When an O atom (bonded to 2 In and 1 Ga; 3.01 Å from the defect) at an O vacancy holding one H (charge +1; as H on metal; the missing O was bonded to 3 In; nearest metals In at 2.2 Å, In at 2.2 Å, In at 3.0 Å, Zn at 3.2 Å and In at 3.7 Å) in low-density amorphous InGaZnO₄ (4.75 g/cm³) is calculated with LAK on r2SCAN geometries (remark: such values missed their lab check; a learned potential made the glass), the ¹⁷O quadrupole coupling C_Q (eQV_zz/h) is 4.60 MHz.